Formula; Symmetry; System; Method; Remark; Result; observed
Au2Se3O10; Cmc21; potassium at the gold position (K_Au); HSE06; -; "transition level above valence band (+1/0) 0.81 eV; transition level below conduction band (+1/0) 1.86 eV; transition level above valence band (0/-1) 1.23 eV; transition level below conduction band (0/-1) 1.44 eV; transition level above valence band (-1/-2) 1.87 eV; transition level below conduction band (-1/-2) 0.80 eV"; -
Ag3VSe3S; R3m; interstitial H, in the growth that favours it most; r2SCAN+rVV10 with HSE06 band edges; further charges may be stable; "formation energy with Fermi level at valence band top (charge +1) 1.28 eV; formation energy with Fermi level at valence band top (charge 0) 1.23 eV; formation energy with Fermi level at valence band top (charge -1) 2.97 eV"; -
Bi3InMo2O12; C2/c; (010) surface, ending in 4 O over 2 Mo, Bi, 4 O (out of 6 O), 2 O (out of 6 O), 2 Bi, In and 2 O, from the bulk band edges; HSE06; -; electron affinity 5.15 eV; -
corundum (aluminum oxide); -; manganese at the aluminum position (Mn_Al); HSE06; -; emission width at 300 K (electron capture at charge 0) 0.94 eV; -
NiSi64; P-43m; (100) surface, ending in 8 Si over 8 Si, 8 Si, 8 Si, 8 Si, 8 Si and NiSi8 and, on the other side, ending in 8 Si over NiSi8; r2SCAN; -; "mean surface energy 1.78 J/m²; mean tensile surface stress averaged over directions 1.0 N/m"; -
AgIrS2O8; C2/m; missing iridium atom (V_Ir), under the most favorable growth conditions for the defect; r2SCAN with HSE06 band edges; further charges may be stable; "formation energy with Fermi level at valence band top (charge -2) 3.67 eV; formation energy with Fermi level at valence band top (charge -3) 5.54 eV"; -
Ag2P3; C2/m; hydrogen in an interstitial position (H_i), under the most favorable growth conditions for the defect; r2SCAN with HSE06 band edges; -; "formation energy with Fermi level at valence band top (charge +1) 0.70 eV; formation energy with Fermi level at valence band top (charge 0) 1.70 eV; formation energy with Fermi level at valence band top (charge -1) 2.92 eV"; -
TiMg3BaN4; Cm; missing titanium atom (V_Ti); HSE06; -; "transition level above valence band (-2/-3) 1.63 eV; transition level below conduction band (-2/-3) 1.70 eV; transition level above valence band (-3/-4) 2.40 eV; transition level below conduction band (-3/-4) 0.93 eV"; -
Co2FeO4; Imma; (001) surface, ending in half a plane of Co over Co2O4, from the bulk band edges; r2SCAN+U; -; ionization potential 5.14 eV; -
A15 BiNb3(110); -; top layer a half layer of Bi, then Nb; r2SCAN; -; tensile surface stress averaged over directions 3.1 N/m; -
hafnium(IV) nitride; C2/m; lithium in an interstitial position (Li_i), under the most favorable growth conditions for the defect; r2SCAN with HSE06 band edges; -; "formation energy with Fermi level at valence band top (charge +1) -1.69 eV; formation energy with Fermi level at valence band top (charge 0) 0.20 eV"; -
Nb4Ti(113); Fmmm; top layer Nb, then Nb and Ti; r2SCAN; -; moment within spheres of topmost atoms (Ti) 0.92 μB; -
diamond-cubic germanium; -; interstitial zirconium diffusion, q=+2, unpaired electrons: 2; r2SCAN; -; migration barrier (in all three dimensions) 1.58 eV; -
RbCs2Ge2Br7; C2/m; gallium at the germanium position (Ga_Ge), chemical potential limit: equilibrium with host decomposition phases; r2SCAN+rVV10 with HSE06 band edges; -; "formation energy with Fermi level at valence band top (charge +1) 0.59 eV; formation energy with Fermi level at valence band top (charge 0) 0.80 eV; formation energy with Fermi level at valence band top (charge -1) 1.69 eV"; -
trigonal selenium(11-20); -; top layer Se, then 2 Se, from the bulk band edges; r2SCAN+rVV10; -; ionization potential 5.36 eV; Se (P3121): ionisation energy = 6 eV (photoemission threshold)
tetragonal silicon disulfide; I-42d; chlorine at the sulfur position (Cl_S); r2SCAN with HSE06 band edges; -; "unpaired electrons (charge +1) 0.00; unpaired electrons (charge 0) 1; unpaired electrons (charge -1) 0.00"; -